First-principles data

## silicon (Si), indium–tellurium complex (InSi–TeSi), charge +1, atom: Te with 3 Si at 2.59 Å and 1 In at 2.85 Å, part of the defect
PBEsol ΔSCF on r²SCAN geometries results
remark: such values missed their lab check, which had only other elements; one k-point can split like atoms by about 0.3 eV
core-level Te 3d binding-energy shift (relative to Te on Si's site at charge +2): -0.62 eV